DFT results

Na2NiInF7 (Pnma) / r2SCAN+U / effective mass of electrons along the crystallographic a axis: 0.59 m₀ / me*[010]: 0.60 m₀ / electron effective mass along c: 0.61 m₀
Cs2CrTe3O12 (R-3m) / r²SCAN / effective mass of conduction electrons within the a–b plane: 3.4 m₀ / electron effective mass along c: 1.0 m₀